Simulation summary

HSE06+D3(BJ) predicts that cubic C6N4 (ethenetetracarbonitrile) (Pm-3m, cubic) has a theoretical band gap of 4.67 eV. HSE06+D3(BJ) predicts that monoclinic C8H4As2 (P2_1/c, monoclinic) (at 4.5 GPa) (remark: doubtful) has a theoretical band gap of 1.02 eV. MEAM (force field) predicts that monoclinic MnNi2Co3 (C2/m, monoclinic) has a bulk modulus of 194 GPa. PET-MAD-S 1.6 (machine-learned potential) gives monoclinic Hf2Nb2C3 (C2/m, monoclinic) a lowest optical phonon at the zone centre (negative if imaginary) of 130.0 cm⁻¹. MS0 predicts that Tl2PdF3Br (Amm2) (+4.5% shear strain between [001] and [100]) has an energy relative to the unstrained cell of 0.760 meV/atom and a shear stress of 0.235 GPa. HSE06 gives trigonal MgLaNi2Sb2 (P-3m1, trigonal) a theoretical band gap of 0.00 eV. MACE-MPA-0 (machine-learned potential) predicts that FeRuGa (Cm) (remark: not the ground state) has a bulk modulus of 173 GPa. vdW-DF-cx predicts that monoclinic C5H4Br2OS2 (C2/c, monoclinic) (at 2 GPa) has a hole mass (harmonic mean over directions) of 0.884 m_e.